Calculated properties

Within DFT (r2SCAN), a (105)-oriented surface of CaCo2Si2 (calcium cobalt silicide) in I4/mmm, No. 139 (treated as non-magnetic) is found to have an E_vac − E_F of 3.26 eV.

Within DFT (r2SCAN), the (015) surface of Ta3W in Immm is found to have an E_vac − E_F of 4.07 eV.

A (112)-oriented surface of TaRu2 intermetallic in Pnma, No. 62 was studied in DFT (r2SCAN), where its E_vac − E_F equals 4.14 eV.

The (013) surface of Sc3NiSn2 in Pnma was studied in r2SCAN+rVV10, where its E_vac − E_F equals 4.03 eV.